Simulation summary

Ta4MnCo (I422) by DFT-PBEsol -> second-order elastic constant C33 328.4 GPa, second-order elastic constant C44 57.62 GPa, Voigt-Reuss-Hill Poisson ratio ν_VRH 0.376, polycrystalline longitudinal sound velocity 4.571 km s⁻¹, shear sound speed (polycrystalline) 2.036 km s⁻¹, elastic-constant Debye temperature TD 275.5 K
Ca₂OPo (P4/nmm) by DFT-PBEsol -> second-order elastic constant C33 92.75 GPa, second-order elastic constant C44 17.19 GPa, Voigt-Reuss-Hill Poisson ratio ν_VRH 0.297